polar orthorhombic (Pca21) HfO2 with uncompensated vacancies on 1.56% of the O sites, (111) film at 0% biaxial strain, Hf32O63 cell, single domain, axis 1 the long one and 3 along the polarization as counted from fluorite by r²SCAN+rVV10 (remark: not checked against measurements) => elastic constant C44 99 GPa, elastic constant C55 100 GPa, elastic constant C66 142 GPa
HCOOH adsorbed on the clean Cu₂O(111) surface, adsorbed as the whole molecule, 0.81 per square nanometre by ωB97M-V//r²SCAN+rVV10 (remark: partly dissociated, with a bond stretched by over 18%) => adsorption energy (negative if bound) -1.68 eV
amorphous In-Ga-Zn oxide (In:Ga:Zn = 3:2:1), O atom (bonded to 2 In and 1 Ga; 3.26 Å from the defect) at an O vacancy (charge 0; the missing O was bonded to 2 In and 1 Ga; nearest metals In at 1.8 Å, In at 2.3 Å, Ga at 2.6 Å, Ga at 3.0 Å and Ga at 3.3 Å) by r²SCAN (remark: such values missed their lab check; a learned potential made the glass; it may ionize in a larger cell) => quadrupole coupling C_Q of ¹⁷O 4.68 MHz, field-gradient asymmetry η 0.69
ZrOs (space group Pm-3m), r2SCAN structure by PBEsol + Boltzmann transport with a constant mean free path (remark: not checked against measurements) => transverse orbital magnetoresistance Δρ/ρ (averaged over three axes, with field times mean free path at 100 T nm) 1.1 %, transverse orbital magnetoresistance Δρ/ρ (averaged over three axes, with field times mean free path at 1000 T nm) 45 %, longitudinal orbital magnetoresistance Δρ/ρ (averaged over three axes, with field times mean free path at 100 T nm) 0.14 %, longitudinal orbital magnetoresistance Δρ/ρ (averaged over three axes, with field times mean free path at 1000 T nm) 2.1 %